crystal & space group & method & E_f [eV per atom] \\
\hline
PtCuGa4 & P4/mmm & GGA-PBEsol & -0.35 \\